First-principles data

tetragonal GaZn2AgS4 [I-42m, #121] / DFT (PBEsol) / formation enthalpy: -0.67 eV atom⁻¹
tetragonal Hf3Si [I4/mmm, #139] / hybrid DFT (HSE06) (remark: doubtful: it includes the strain energy of another functional's geometry) / formation enthalpy: -0.25 eV atom⁻¹
hexagonal Ga3PtPd2Mg3 [P-62m, #189] / AM05 (remark: doubtful: it relaxed to a cell whose proportions differ from the given one's by over 8%) / formation enthalpy: -0.60 eV atom⁻¹
monoclinic TiZrNb2S4Se4 [C2/m, #12] / rVV10 / formation enthalpy: -1.14 eV atom⁻¹